At the DFT-PBEsol level, tetragonal CuAg2W (#139) shows a compression modulus of 184 GPa.
According to DFT-PBEsol, monoclinic PbTl2HgCl4 (#12) (-3% equibiaxial strain in (100), other strain components zero) (remark: without LO-TO splitting) has a top zone-centre optical mode of 213 1/cm.
According to DFT (r2SCAN), trigonal HfAgRbF6 (#149) has a CBM effective mass of 0.69 mₑ.
According to DFT (r2SCAN), tetragonal Ga2CoNb (#123) (ε_[100] = -3%, uniaxial) has a frequency of the lowest Γ-point optical mode (negative values denote imaginary frequencies) of 117.1 1/cm.
According to hybrid DFT (HSE06), monoclinic LaAcCs2S4 (#10) has a computed E_gap of 3.5 eV.
According to DFT (r2SCAN), orthorhombic CoY2Ge (#38) has a computed E_gap of 0.0 eV.
According to PET-MAD-S 1.6 (machine-learned potential), tetragonal Pb3STe2 (#139) has a cell volume per atom of 32 A^3/atom.
At the DFT (r2SCAN) level, tetragonal Rh2BaAsP (#107) shows a lattice parameter a of 3.987 Å, a lattice parameter c of 12.96 Å, a crystal density of 7.239 g/cm3 and an avg. NN distance rNN of 2.569 Å.
At the DFT (r2SCAN) level, TaRhPt (Imm2) shows a formation energy per atom of -0.7 eV atom⁻¹.
According to DFT (LDA), tetragonal Ga2MgGeN4 (#121) has a formation energy per atom of -0.8 eV atom⁻¹.
According to DFT (r2SCAN), hexagonal Sn2InFe3 (#191) (remark: not the ground state; doubtful) has a cell volume per atom of 18 A^3/atom.
According to HSE12, tetragonal Cu4Sb (#87) has a computed E_gap of 0.0 eV.